crystal  space group  system  theory  remark  result
4H-SiC  P63mc  Cl on C's site next to Ga on Si's site, 4H polytype, charge -1, C1 but nearly Cs symmetry, atom: the defect's Cl, with 3 Si and 1 Ga as neighbours  RPBE at r2SCAN's lattice  -  Einstein frequency along the stiffest axis (all other atoms fixed) 313 1/cm
the reaction TiCp2* → Ti(cyclo[CCHCHCHCH])(Cp)* + H* on Si-terminated C49-TiSi2(021) (axes a < c < b)  -  -  rev-vdW-DF2  this method puts whole depositions too far uphill; the surface itself rearranges  energy of reaction with all species adsorbed separately -1.11 eV